| Compound | Symmetry | System | Theory | Result |
|---|---|---|---|---|
| bixbyite indium oxide | - | +1.2% biaxial strain in the (001) plane | PET-OMAD-S+D3(BJ) (machine-learned potential) | strain energy 2.702 meV per atom; mean in-plane stress σ_∥ (positive = tensile) 2.772 GPa |
| silver copper aluminum telluride (AgCuAl2Te4) | I-4, No. 82 | +3% biaxial strain in the (100) plane, other dimensions held | DFT-r2SCAN | frequency of the lowest Γ-point optical mode (negative values denote imaginary frequencies) 47.45 cm^-1 |
| Hf-Ti-Cu-In compound HfTiCu4In2 | P4/mmm, No. 123 | - | SCAN | density of states within about 0.2 eV of the Fermi energy 0.370 states/eV per atom |
| Ga4Te2SeS | R3m, No. 160 | - | r²SCAN+rVV10 | m_e* 0.18 mₑ |